[r2SCAN+rVV10] non-crystalline ZrSiO4, reaction Zr-O + H2O → Zr-OH + H-O of one molecule with one Zr-O bond, at one 2.07 Å bond picked for a low transition state, with the attacked Zr bonded to 5 O, and the leaving O to 3 Zr at angles of 99° and 155° to the bond, in the product (remark: a learned potential made the glass; other bonds change too; the attacked bond doesn't fully break): Bader charge on Zr at the site of attack = 2.70 e, Bader charge on the leaving O atom = -1.33 e, AIM charge on the oxygen atom from the reactant molecule = -1.35 e, q_Bader(transferred H) = 0.63 e